- MgSrO₄ (P2₁/c): PBEsol mean atomic volume 11.9 Å^3/atom
- (100)-oriented SnNi₃ surface (Pmmn), 6.4 Å thick: PBE specific surface energy 1.39 J m⁻²
- AlGaIn₂N₄ (I4̄), cadmium replacing gallium (Cd_Ga), 1-in-4 replacement: MACE-MPA-0 (machine-learned potential) ΔE_sub 2.77 eV
- (100)-oriented Pt₃Se₄Te₂ surface (C2/m), 13.4 Å thick: PBEsol (remark: doubtful: it includes the strain energy of another functional's geometry) specific surface energy 0.83 J m⁻²
- SnSi₇C₈ (Pm): PBE lattice parameter a 5.479 Å, unit-cell parameter b 3.159 Å, cell parameter along the c axis 10.36 Å
- α-AlLiO₂: PBE0@PBE calculated band gap 9.02 eV
- (101̄1)-oriented C₄Si surface (R3̄m), 4.8 Å thick: PET-OMAD-S (machine-learned potential) specific surface energy 1.81 J m⁻²
- Sn₂GeSiO₈ (I4̄), chlorine replacing oxygen (Cl_O) (next to 1 Ge), 6.25% Cl doping: PBEsol calculated maximum bandgap in the neighbourhood of the Fermi energy 0.797 eV, calculated ε(lowest unoccupied) − ε(highest occupied) 0.000 eV